orthorhombic Nb3Ru6In2Ga intermetallic [Immm, orthorhombic] by DFT-r2SCAN -> calculated band gap 0.0 eV
monoclinic distrontium silicate (Sr2SiO4) [P2_1/m, monoclinic] by DFT-HSE06 -> me* 0.45 m0
tetragonal YAg2In4 intermetallic [P4/mmm, tetragonal] by DFT-PBEsol -> bulk modulus B 71 GPa
Ti4MoCu3 [P4mm] by DFT-HSE06 -> bulk modulus B 144 GPa
tetragonal Cu2Co2PtNi intermetallic [P4/mmm, tetragonal], (001)-plane biaxial strain: +0.5% by PBEsol+DMFT -> calculated band gap 0.0 eV
monoclinic strontium hafnium niobium oxide SrHfNb2O8 [C2/m, monoclinic] by DFT-PBEsol -> Debye temperature from elastic constants 304.7 K
rhombohedral calcium lead telluride CaPbTe2 [R-3m, rhombohedral] by rMS-RPBEl -> V/N 35 Å^3/atom
Mn2PtGe [P4/mmm], -3.6% uniaxial strain along [100], other dimensions held by SCAN -> density of states N(E) averaged over approximately EF ± 0.2 eV 0.611 states/eV per atom, average electron speed at the Fermi level 4.156 10⁵ m/s, degree of spin polarisation around EF 1.12 %, maximum local spin moment 3.806 μ_B